Computed values

Within HSE, Bi at the Si position (Bi_Si) in rhombohedral Pd3Mg2Si (R-3m) (1 in 4) is found to have a density of states within about 0.4 eV of the Fermi level of 0.230 states/eV per atom.

Within r²SCAN, a neutral missing Sn atom (v_Sn) (site 1 of 3) in triclinic Sn5TeSe5 (P-1) (33-atom cell) is found to have a density of states within about 0.4 eV of the Fermi level of 0.413 states/eV per atom.

Within BEEF-vdW, P at the C position (P_C) in tetragonal Nb2HfCN2 (I4mm) (1 in 5) is found to have a density of states within about 0.4 eV of the Fermi level of 0.296 states/eV per atom.

Hf substituting for Sc in ScNi2In (Fm-3m) (1 in 8) was studied in optB88-vdW, where its density of states within about 0.4 eV of the Fermi level equals 0.668 states/eV per atom.

Within HSE, neutral Ga on the Zr site (Ga_Zr) (15-fold site) in orthorhombic GaZr3O (Cmcm) (30-atom cell) is found to have a density of states within about 0.4 eV of the Fermi level of 0.435 states/eV per atom.

Within HSE, Sb at the Fe position (Sb_Fe) in full-Heusler AlFeCo2 (1 in 8) (remark: doubtful) is found to have a density of states within about 0.4 eV of the Fermi level of 0.368 states/eV per atom and a spin polarisation near the Fermi level of -23.38 %.

orthorhombic CoTiSr2Ba2O8 (Amm2) was studied in SOGGA (remark: doubtful: the average over energy may be far from the value at the Fermi level itself, and can even change the other way), where its density of states within about 0.4 eV of the Fermi level equals 0.323 states/eV per atom.

Within r²SCAN, Y at the Sn position (Y_Sn) in hexagonal SnTi2 (P63/mmc) (1 in 12) (remark: doubtful: the average over energy may be far from the value at the Fermi level itself, and can even change the other way) is found to have a density of states within about 0.4 eV of the Fermi level of 0.868 states/eV per atom.

Within r2SCAN+rVV10, Mn at the Fe position (Mn_Fe) in tetragonal Pd6FeW (P4/mmm) (1 in 4) is found to have a density of states within about 0.4 eV of the Fermi level of 0.601 states/eV per atom, a spin polarisation near the Fermi level of -21.01 %, a net spin moment of the cell of 18.64 μB and a largest spin moment on one atom of 4.389 μB.

tetragonal Mo3Ta (P4/mmm) was studied in HSE12s, where its density of states within about 0.4 eV of the Fermi level equals 0.414 states/eV per atom.

Within vdW-DF-cx, a neutral Pd interstitial in SrPd2Bi2 (P-1) (30-atom cell) is found to have a density of states within about 0.4 eV of the Fermi level of 0.469 states/eV per atom.

Within GGA-PBEsol, Os at the Ru position (Os_Ru) in cubic AlFeRuTi (F-43m) (1 in 8) is found to have a density of states within about 0.4 eV of the Fermi level of 0.939 states/eV per atom, a spin polarisation near the Fermi level of -42.18 %, a net spin moment of the cell of 6.255 μB and a largest spin moment on one atom of 0.907 μB.